Calculated properties

Calculations on O_i near the m-HfO₂(001)/a-SiO₂ interface (5.5 Å into the amorphous SiO2 from interface 1, bonded to 1 O at charge +2, bonded to 2 Si at charge -2) with r2SCAN meta-GGA (remark: one site in one model; shallow levels aren't counted; includes a wider rearrangement of the stack; the defect moves or rebonds away from this site; its depth differs with its charge) yield a stable charge with the Fermi level at the VBM of monoclinic HfO2 of 2 e and a stable charge with the Fermi level at the CBM of monoclinic HfO2 of -2 e.